| Formula | Space group | System | Theory | Mean distance from Ti to its 12 nearest neighbours [Å] |
|---|---|---|---|---|
| orthorhombic TiCrAu10 | #51 | 2 + 2 superlattice | r²SCAN | 2.872 |